Simulation summary

formula; symmetry; case; method; remark; result
ordered Mg0.5Cd0.5Y3Si2; P4/mmm; at the lattice parameters of MgCdY6Al4; HSE12; -; density of states within about 0.4 eV of the Fermi level 0.570 states/eV per atom
intermetallic Ir3Rh3Pt2Al8; C2/m; -; r²SCAN+SOC; -; density of states within about 0.4 eV of the Fermi level 0.265 states/eV per atom
intermetallic NbWIr6; P-3m1; -; rMS-RPBEl; -; density of states within about 0.4 eV of the Fermi level 0.457 states/eV per atom
intermetallic Fe3Mn2Pt4Au3; P2/m; -; HSE06; -; "density of states within about 0.4 eV of the Fermi level 0.243 states/eV per atom; spin polarisation near the Fermi level -25.94 %; largest spin moment on one atom 4.291 μB"
MgRhF6; R-3; -; PBEsol; -; "density of states within about 0.4 eV of the Fermi level 0.621 states/eV per atom; spin polarisation near the Fermi level -58.72 %; largest spin moment on one atom 0.518 μB"
cobalt niobium silicide (Co6NbSi4); P-6m2; -; r²SCAN; -; density of states within about 0.4 eV of the Fermi level 0.746 states/eV per atom
Pu2SOF2; P-4m2; ordered, space group P-4m2, 33% unlike pairs; r²SCAN; doubtful; "density of states within about 0.4 eV of the Fermi level 0.706 states/eV per atom; spin polarisation near the Fermi level 100 %"
Lu6O3N2; C2/m; under biaxial strain of +1.5% in the (100) plane, other dimensions fixed; r²SCAN; -; "density of states within about 0.4 eV of the Fermi level 0.339 states/eV per atom; mean in-plane stress, positive in tension 5.178 GPa"
intermetallic Be8HfNb3; Fmmm; -; r²SCAN+SOC; -; density of states within about 0.4 eV of the Fermi level 0.376 states/eV per atom
bixbyite nickel(III) oxide; -; -; PBEsol; -; "density of states within about 0.4 eV of the Fermi level 0.652 states/eV per atom; spin polarisation near the Fermi level -1.66 %; largest spin moment on one atom 0.540 μB"
MgSiB4; P6/mmm; -; r²SCAN; -; density of states within about 0.4 eV of the Fermi level 0.146 states/eV per atom
tantalum cobalt telluride (TaCoTe2); P21/c; at p = 6 GPa; GAM; -; density of states within about 0.4 eV of the Fermi level 0.739 states/eV per atom
scandium zirconium sulfide (Sc4ZrS); C2/c; at p = 1 GPa; r²SCAN; -; density of states within about 0.4 eV of the Fermi level 0.947 states/eV per atom
scandium phosphide (Sc7P3); P63mc; -; PBEsol; -; density of states within about 0.4 eV of the Fermi level 0.996 states/eV per atom
Si9C7; P3m1; -; HSE06; -; density of states within about 0.4 eV of the Fermi level 0.147 states/eV per atom
tantalum tin sulfide (TaSn3S8); P-3m1; ε_biax = -1.5% in the (0001) plane; MS2; -; density of states within about 0.4 eV of the Fermi level 0.151 states/eV per atom
intermetallic Ag3AuIn8; P422; -; r²SCAN; -; density of states within about 0.4 eV of the Fermi level 0.346 states/eV per atom
Cu3As2O8; P-1; under uniaxial strain of -0.75% in the [100] direction; PBEsol; not the ground state; "density of states within about 0.4 eV of the Fermi level 0.269 states/eV per atom; spin polarisation near the Fermi level 12.48 %; largest spin moment on one atom 0.535 μB; energy relative to the unstrained cell 0.178 meV/atom; uniaxial stress, positive in tension -0.575 GPa"
dizirconium silicide; Pnma; -; mBEEF; -; density of states within about 0.4 eV of the Fermi level 0.926 states/eV per atom
Sn3Hg3Se5Te; P4mm; -; HSE06; -; density of states within about 0.4 eV of the Fermi level 0.225 states/eV per atom
Hf3NbO8; Cmmm; +2% uniaxial strain along [001], other dimensions held; r²SCAN; doubtful: a missing or small moment may come from starting with too little spin, or none; density of states within about 0.4 eV of the Fermi level 0.407 states/eV per atom
CoPd2; Immm; spins up-down-up-down; BEEF-vdW; -; "density of states within about 0.4 eV of the Fermi level 1.389 states/eV per atom; largest spin moment on one atom 2.058 μB"
MnFe8Pt2Pd; Amm2; +2.25% shear strain between [001] and [010]; EV93; "not the ground state; doubtful: the cells may differ in a second way, such as a distortion that only some of them made, so their differences needn't come from the stated change"; density of states within about 0.4 eV of the Fermi level 0.823 states/eV per atom
intermetallic Co3PdPt2; Amm2; AFM, alternating (110) planes; HSE06; -; "density of states within about 0.4 eV of the Fermi level 0.395 states/eV per atom; largest spin moment on one atom 2.433 μB"
intermetallic MnZn12; Im-3; -; LDA; -; "density of states within about 0.4 eV of the Fermi level 0.430 states/eV per atom; spin polarisation near the Fermi level -8.62 %; largest spin moment on one atom 2.357 μB"
ordered HfTe0.75Se1.25; Pm; at the lattice parameters of Pt4Te3Se5; PBEsol; -; density of states within about 0.4 eV of the Fermi level 0.335 states/eV per atom
Pu3Al; P4mm; -; optB86b-vdW+U+SOC; -; "density of states within about 0.4 eV of the Fermi level 2.375 states/eV per atom; largest spin moment on one atom 3.170 μB; largest orbital moment on one atom, in size 1.467 μB"
titanium palladium germanide (TiPdGe); Pnma; at p = 20 GPa; vdW-DF-C09; -; density of states within about 0.4 eV of the Fermi level 0.394 states/eV per atom
WMoRu5Ir; P1; -; r²SCAN; -; "density of states within about 0.4 eV of the Fermi level 0.814 states/eV per atom; energy relative to the Amm2 order 0.571 meV/atom"
intermetallic MgNi2; Pnma; at the lattice parameters of MgPd2; PBEsol; -; "density of states within about 0.4 eV of the Fermi level 1.568 states/eV per atom; spin polarisation near the Fermi level -7.66 %; largest spin moment on one atom 0.074 μB"
chromium titanium tungsten nitride (Cr2TiW2N5); P-6m2; ordered, space group P-6m2, 0% unlike pairs; PBEsol; -; "density of states within about 0.4 eV of the Fermi level 0.686 states/eV per atom; energy relative to the P3m1 order with 10% unlike pairs 5.992 meV/atom"
intermetallic CrAu6In; P4/mmm; AFM, alternating (001) planes; r²SCAN-L; -; "density of states within about 0.4 eV of the Fermi level 0.360 states/eV per atom; largest spin moment on one atom 3.829 μB"